DFT results

LiCaCoH6 (F-43m), (110) slab, 4.7 Å thin film
functional: TASK
IP: 4.68 eV

Pb5SSe3Te (Cm), (010) surface, 6.5 Å film
functional: DFT (PBEsol)
IP: 4.53 eV